Computed values

wurtzite AlN with Zn on 12.5% of the cation sites and Mo on 4.17% of the cation sites, stress-free, one quasi-random Al40Zn6Mo2N48 cell by DFT (r2SCAN) (remark: not checked against measurements) → cell length a 3.145 Å, c-axis lattice constant 5.020 Å